Within r2SCAN with HSE06 band edges, the B interstitial in gallium(III) phosphide (each chemical potential set to the energy per atom of the pure element) (remark: a lower state may be missing; not checked against measurements) is found to have a formation energy with the Fermi level at midgap of 4.07 eV and a favoured charge state with the Fermi energy at the middle of the band gap of 1 e. Pt incorporated on the Al sublattice in yttrium aluminum nitride YAl3N4 (space group #8) (alloy with ordered site occupancy, 2a crystallographic site with 4 adjacent nitrogen atoms, 1.95 Å away on average, μi set to the energy per atom of each pure element) was studied in DFT-HSE06 (remark: a hybrid suits this metal reservoir poorly; not checked against measurements), where its formation energy with the Fermi level at midgap equals 5.93 eV, its favoured charge state with the Fermi energy at the middle of the band gap equals -1 e, its formation energy E_f of the defect with charge +3 for a Fermi level at the top of the valence band equals 3.42 eV, its formation energy E_f of the defect with charge +2 for a Fermi level at the top of the valence band equals 3.91 eV, its formation energy E_f of the defect with charge +1 for a Fermi level at the top of the valence band equals 4.91 eV and its formation energy E_f of the defect with charge 0 for a Fermi level at the top of the valence band equals 5.97 eV.